Calculated properties

## ordered Cd0.5Hg0.5Br2 (C2/m, No. 12), constrained to the CdHgCl4 lattice
PBE+D3(BJ) results
mean nearest-neighbor separation: 2.748 Å
mean distance d_avg of the 3 nearest atoms from the Br site: 2.761 Å

## ordered Mg0.375Zn0.625O (Pm, No. 6), shear strain of +2.25% between the [001] and [010] directions
GGA-PBE results
mean nearest-neighbor separation: 1.992 Å
distance from oxygen to the closest atom in its first coordination shell: 1.981 Å
longest O bond length in the first coordination shell: 2.023 Å

## SnO2, sheet
r²SCAN results
mean nearest-neighbor separation: 2.096 Å
height difference Δz between the highest and lowest atoms: 1.988 Å
lattice constant a: 3.196 Å
mean distance d_avg of the 6 nearest atoms from the Sn site: 2.096 Å

## LiAg2Tl (I4/mmm, No. 139), constrained to the LiPd2Tl lattice
GGA-PBE results
mean nearest-neighbor separation: 2.822 Å
mean distance d_avg of the 12 nearest atoms from the Ag site: 2.870 Å

## rock-salt hafnium carbide (Fm-3m, No. 225), +1.5% uniaxial deformation along [001], cell otherwise fixed
GGA-PBEsol results
mean nearest-neighbor separation: 2.308 Å
distance from hafnium to the closest atom in its first coordination shell: 2.308 Å
longest Hf bond length in the first coordination shell: 2.343 Å

## ordered MoS0.25Se0.25Te1.5 (P3m1, No. 156), +1.6% equibiaxial strain in (0001), other strain components zero
r2SCAN+rVV10 results
mean nearest-neighbor separation: 2.657 Å
distance from sulfur to the closest atom in its first coordination shell: 2.476 Å
longest S bond length in the first coordination shell: 2.476 Å

## B2 CoAl (Pm-3m), on the lattice of CoFe
GGA-PBEsol results
mean nearest-neighbor separation: 2.433 Å
mean distance d_avg of the 8 nearest atoms from the Al site: 2.433 Å

## In4Al2P3Sb3 (Cm), on the lattice of In4Al2P3As3
GGA-PBEsol results
mean nearest-neighbor separation: 2.471 Å
mean distance d_avg of the 4 nearest atoms from the Sb site: 2.631 Å

## In3PAsSb (Imm2, No. 44), +1.5% equibiaxial strain in (100), other strain components zero
GGA-PBE results
mean nearest-neighbor separation: 2.706 Å
distance from antimony to the closest atom in its first coordination shell: 2.843 Å
longest Sb bond length in the first coordination shell: 2.850 Å

## NbO2 (niobium dioxide) (C2/m, No. 12), +2.25% equibiaxial strain in (001), other strain components zero
GGA-PBE results
mean nearest-neighbor separation: 1.966 Å
distance from niobium to the closest atom in its first coordination shell: 1.789 Å
longest Nb bond length in the first coordination shell: 2.591 Å

## ZnSiN2 (zinc silicon nitride) (P-6m2, No. 187), constrained to the ZnGeN2 lattice
rev-vdW-DF2 results
mean nearest-neighbor separation: 1.904 Å
mean distance d_avg of the 3 nearest atoms from the Si site: 1.904 Å

## Cd4Hg2SSe5 (P3m1, No. 156), +1% uniaxial deformation along [0001], cell otherwise fixed
r²SCAN results
mean nearest-neighbor separation: 2.643 Å
distance from mercury to the closest atom in its first coordination shell: 2.619 Å
longest Hg bond length in the first coordination shell: 2.698 Å

## LaAlO3 (lanthanum aluminate) (P3m1, No. 156), constrained to the LaScO3 lattice
GGA-PBE results
mean nearest-neighbor separation: 2.079 Å
mean distance d_avg of the 4 nearest atoms from the Al site: 2.047 Å

## GeO2 (germanium dioxide) (P6_422, No. 181), constrained to the TiO2 lattice
GGA-PBEsol results
mean nearest-neighbor separation: 1.806 Å
mean distance d_avg of the 4 nearest atoms from the Ge site: 1.806 Å

## EuNi2Ge2 (I4/mmm), -1.5% uniaxial strain along [110], other dimensions held
GGA-PBE results
mean nearest-neighbor separation: 2.530 Å
distance from europium to the closest atom in its first coordination shell: 3.173 Å
longest Eu bond length in the first coordination shell: 3.245 Å

## K2PdCl4 (potassium tetrachloropalladate(II)) (P4/mmm, No. 123), +1.5% equibiaxial strain in (001), other strain components zero
r²SCAN results
mean nearest-neighbor separation: 2.589 Å
distance from palladium to the closest atom in its first coordination shell: 2.320 Å
longest Pd bond length in the first coordination shell: 2.320 Å